Simulation summary

HSE03 predicts that SnV (I4/mmm, tetragonal) has a computed band gap of 0.0 eV.
DD-PBE0 gives BiI$_2$O$_2$Y (P4mm, tetragonal) (+3% (001) biaxial strain) a computed band gap of 2.7 eV.
TPSSh predicts that AuGaTi (F$\bar{4}$3m, cubic) has a computed band gap of 1.0 eV.
HSE06 gives Hf$_3$MgN$_4$ (Pm$\bar{3}$m, cubic) (under +3.6% shear between [001] and [110]) a computed band gap of 0.0 eV.